{"formula": "Mn₂FeGe₃", "sg": "Cmmm, orthorhombic", "case": "Be interstitial defect", "xc": "r2SCAN meta-GGA", "Δμ_tot of the cell upon incorporation of a single Be atom [μ_B]": 3.44}